We ran r²SCAN+rVV10 on PdV2Te6 (#12) and found that its unsigned quadrupole coupling constant (QCC) of V is 2.70 MHz and its position of the highest-frequency peak in the vanadium NQR spectrum is 0.560 MHz. When B5H11 (#14) is calculated with r²SCAN+rVV10, the dNN(B–H) is 1.18 Å. When Mn3Cr3O8 (#12) is calculated with r²SCAN+U, the Mn 3d electron count per atom (filled states) is 5.1, the centroid of the occupied Mn 3d PDOS (E_VBM = 0) is -3.00 eV, the Cr 3d electron count per atom (filled states) is 4.1, the centroid of the occupied Cr 3d PDOS (E_VBM = 0) is -2.54 eV, the O 2p electron count per atom (filled states) is 5.1 and the centroid of the occupied O 2p PDOS (E_VBM = 0) is -4.09 eV. When Ti4Fe3Ru (#123) is calculated with r²SCAN, the shear modulus G is 115 GPa, the Young's modulus is 293 GPa, the lateral contraction ratio ν is 0.27, the density is 7.26 g/cm³, the B is 211 GPa and the universal anisotropy factor AU is 0.42.